Calculated properties

Crystal  Space group  Method  States at the Fermi level [per eV per atom]
intermetallic ZrPtGa  P-62m  r²SCAN  0.21
Sc2NiIn  P4/mmm  r²SCAN  0.52
Ba4SbS2  Cmcm  r²SCAN+rVV10  0.093
Mg2PtCu  I-4m2  r²SCAN  0.33
Ca3Rh2H (calcium rhodium hydride)  C2/c  r²SCAN  0.22
ErPtGe (erbium platinum germanide)  Pnma  r²SCAN  0.37
intermetallic Ti2Mo  C2/m  r²SCAN  1.25
TiTa3Ge2C2  P3m1  r²SCAN  0.45
Y2Ru3PtSi4 (yttrium ruthenium platinum silicide)  P-4m2  r²SCAN  0.35
intermetallic AuZnSn2  R3m  r²SCAN  0.40
NiPt5  Cmmm  r²SCAN  1.03
intermetallic NbCo9Al2  P4/mmm  r²SCAN  0.61